First-principles data

formula & case & theory & remark & result \\
\hline
Ru(0001) surface with a 1/4 ML p(2×2) oxygen adlayer in hcp hollow sites & N atom (in C6H18HfN3; bonded to 2 C and Hf, and to Ru of the surface) of the adsorbed product of the step Hf(NMe2)4 → Hf(NMe2)3* + NMe2*, coverage = 0.99/nm2 & r²SCAN ΔSCF on r²SCAN+rVV10 geometries & its lab check passed, but had no case like this; the product may have lower forms & N 1s binding energy (referenced to the Fermi level, calibrated to one measured line) 398.19 eV \\
substitutional P on Al sites at the θ-CuAl$_{2}$ (112)[1$\bar{1}$0] symmetric tilt boundary & number of solute atoms per unit GB area = 1.21 nm⁻² & r²SCAN + Landauer transport & this method missed its lab check on pure metals' clean boundaries; may include another fault beside the boundary; a lower structure may exist; may not be converged & excess specific resistance relative to the clean boundary 0.108 fΩ m²; area-specific resistance 0.696 fΩ m²; average reflection probability R 40.9 %; Landauer conductance per unit area 0.5877 ×10¹⁵ S/m² \\
In segregant at the O-terminated Cu(111)/SiO$_{2}$(0001) coincidence interface (SiO$_{2}$ as α-quartz) & areal solute density 1/0.66 nm⁻², commensurate 4:1 surface cells, θ = 0°, ε(SiO$_{2}$) = 2.8%, 2.8% & r²SCAN & not checked against measurements; an idealized interface, with no sites tried inside the SiO2; the conductor would break within itself first; the bare oxygen-rich face may have a lower form & solute free-surface segregation energy, Cu fracture surface vs bulk Cu substitutional site (negative if favourable) -1.44 eV \\
amorphous oxide with a metal composition of In:Ga:Zn = 1:3:6 & O atom (neighbours Ga at 1.79 Å (which has 3 O), Ga at 1.83 Å (4 O), Zn at 2.10 Å (5 O); 3.11 Å from the defect) at an O vacancy (charge +1; the missing O was bonded to 1 Ga and 3 Zn; nearest metals Zn at 2.1 Å, Zn at 2.2 Å, Zn at 2.5 Å, Ga at 2.5 Å and Ga at 3.1 Å) & LAK on r²SCAN geometries & not checked against measurements; a learned potential made the glass; this form is never the stable one in HSE06 & isotropic ¹⁷O hyperfine constant a$_{iso}$ -49.5 MHz; smallest-magnitude principal component of the oxygen-17 hyperfine interaction -36.8 MHz; intermediate-magnitude ¹⁷O A-tensor principal component -37.0 MHz; largest-magnitude ¹⁷O A-tensor principal component -74.7 MHz \\